Computed values

Within DFT-PBEsol, a neutral missing strontium atom in rhombohedral SrInB2O6 (R-3) (supercell size: 40 atoms, reference: pure elements) is found to have a formation energy E_f of 10.91 eV.
A neutral palladium antisite on the silver site in tetragonal Zr4PdAg (P4/mmm) (supercell size: 24 atoms, reference: pure elements) was studied in DFT-PBEsol, where its formation energy E_f equals -0.95 eV.
BaSrBi2O5 (Pnma) was studied in MACE-MPA-0 (machine-learned potential), where its V/N equals 21.9 Å^3/atom.
Within optB88-vdW, the (110) surface of tetragonal Nb5In (P4/mmm) (9.6 Å slab) (remark: doubtful: it includes the strain energy of another functional's geometry) is found to have an E_surf of 1.97 J/m2.
Within GAM, orthorhombic BaPb3Mg2F12 (Amm2) (remark: doubtful: it includes the strain energy of another functional's geometry) is found to have an E_f of -3.05 eV per atom.
Gallium replacing tin (next to 3 Mg and 6 Yb) in trigonal YbMgSn (P31m) (1 out of 9) was studied in DFT-r2SCAN, where its change in average atomic volume equals -1.334 %.
Within OFR2, gallium replacing zinc in hexagonal ZnC (P63/mmc) (25% Ga-doped) is found to have a mean density of states in a window of roughly ±0.4 eV centred on EF of 0.156 states/eV per atom.
Within PET-MAD-S 1.6 (machine-learned potential), monoclinic BaMo2WSe3 (P21/m) is found to have a V/N of 22.9 Å^3/atom.
Within DFT-PBEsol, a neutral Sr interstitial in Sr3Rh2Zn (R-3c) (24-atom cell, from the pure elements) is found to have a formation energy E_f of 1.32 eV.
Within DFT-PBEsol, magnesium replacing vanadium in V2AlC MAX phase (1 out of 16) is found to have a substitutional energy of 2.17 eV.
Within DFT-HSE06, a neutral missing bromine atom in monoclinic NbOBrI2 (C2/m) (30-atom simulation cell) is found to have a computed ε(lowest unoccupied) − ε(highest occupied) of 0.992 eV and a total magnetic moment per cell of 1 Bohr magnetons.
A neutral carbon interstitial defect in tetragonal HfTi2Si2 (P4/mbm) (supercell size: 30 atoms, reference: pure elements) was studied in PET-OMat-S (machine-learned potential), where its formation energy E_f equals 0.24 eV.
The (110) surface of half-Heusler TaCoSn (8.3 Å slab) was studied in DFT-r2SCAN, where its CBM depth below vacuum equals 4.39 eV.
Within DFT-r2SCAN, the (100) surface of tetragonal Pt2NiZn (I4/mmm) (9.7 Å slab) is found to have an electron work function of 5.03 eV.
Fe substituting for Ir in Ir3Sn7 (Im-3m) (1 in 12) was studied in DFT-r2SCAN, where its substitutional energy equals 1.60 eV.
monoclinic K2AlGaSe4 (C2) was studied in DFT-PBEsol, where its B0 equals 17 GPa.
Within DFT-r2SCAN, a neutral V vacancy in VNiP (P-62m) (27-atom cell) is found to have a mean density of states in a window of roughly ±0.4 eV centred on EF of 0.779 states/eV per atom.
Within PET-OMat-S (machine-learned potential), the (101) surface of tetragonal CaNi2Cu4 (I4/mmm) (11.3 Å slab) is found to have an E_surf of 1.53 J/m2.
A (101) slab of Sc2Sb (roughly 7 Å in thickness, outermost Sc sites occupied by Lu) was studied in DFT-HSE06, where its electron work function equals 3.29 eV.
Within DFT-r2SCAN, monoclinic Mg2PtAg2Pd (Pm) is found to have a V/N of 16.4 Å^3/atom.
Within PET-OMat-S (machine-learned potential), monoclinic Ti3RhCo2Ir6 (P2/m) is found to have a G_Hill of 142.1 GPa, a Young's modulus (Voigt–Reuss–Hill average) of 358.7 GPa, a highest phonon frequency at q = 0 for the cell used in the calculation of 264.9 1/cm, a ΔH_mix relative to Ti3RhCo8 (P2/m) and Ti3RhIr8 (P2/m) of -5.216 meV/atom, a polycrystalline Poisson's ratio ν (Hill average) of 0.263 and a speed of sound (longitudinal, polycrystalline) of 5.400 km/s.
tetragonal YMn2B2 (I4/mmm) was studied in DFT-PBEsol, where its a-axis lattice constant equals 3.428 angstrom, its unit cell dimension c equals 9.818 angstrom, its ρ_calc equals 6.343 g/cm^3, its mean distance to the closest neighbouring atom equals 2.233 angstrom and its separation of the closest pair of atoms equals 2.113 angstrom.
monoclinic Y2Co2IrRh (C2/m) was studied in PBEsol+SOC (remark: not the ground state), where its total magnetic moment per atom equals 0.21 Bohr magnetons per atom.
Within DFT-HSE06, C substituting for Se in zinc-blende ZnSe (F-43m) (1 in 16) (remark: doubtful) is found to have a total magnetic moment per cell of 0.250 Bohr magnetons and a highest spin magnetic moment among all atomic sites of 0.069 Bohr magnetons.